DFT results

tetragonal Sn2Ru (space group I4/mcm, No. 140), platinum incorporated on the tin sublattice (Pt_Sn), substituted fraction x = 1/16 / OFR2 (remark: doubtful: it includes the strain energy of another functional's geometry) / energy of substitution: 0.69 eV